DFT results

According to GGA-PBEsol, HfMo2Si2C5 [R3m, rhombohedral] (remark: without LO-TO splitting) has a highest Γ-point phonon frequency of 830 cm⁻¹. According to GGA-PBEsol, TaPt [P4/nmm, tetragonal] (remark: without LO-TO splitting) has a highest Γ-point phonon frequency of 181 cm⁻¹.